First-principles data

DD-PBE0 on HSE06 geometries predicts that Al on Si's site next to Au on Si's site in diamond cubic Si (Fd-3m) (charge -1, spin 1/2, about Cs symmetry, nucleus: Si with 4 Si at 2.36 Å, 3.82 Å from the atom with the most spin, mean of 2 alike) (remark: the isotropic part lacks core polarization) has a ²⁹Si Fermi contact term of -22.0 MHz and an anisotropic part b of the silicon-29 hyperfine interaction (where A∥ = a + 2b) of -4.09 MHz.